Zn$_{5}$Se$_{4}$Te(100) slab [I$\bar{4}$m2], 8.1 Å thick film
functional: HSEsol
calculated E$_{gap}$: 2.5 eV

K$_{3}$ZnHg$_{2}$Sb$_{3}$ [R32]
functional: HSE
calculated E$_{gap}$: 0.0 eV